First-principles data

Task: estimate the DFT-PBEsol result for the NiCu(11-20) surface (space group P-6m2) (t_film = 7.4 Å).
Answer: surface energy 2.32 J/m2

Task: estimate the PET-OMat-S (machine-learned potential) result for the ordered Ga0.25Al0.75(100) surface (space group P21/m) (t_film = 19.9 Å).
Answer: surface energy 0.62 J/m2

Q: What does PET-OMat-S (machine-learned potential) give for the γ-TiCu(001) surface (t_film = 17.5 Å)?
A: The surface energy is 2.38 J/m2.

Task: estimate the MACE-MPA-0 (machine-learned potential) result for the RuIr(11-20) surface (space group P-6m2) (t_film = 5.4 Å).
Answer: surface energy 3.18 J/m2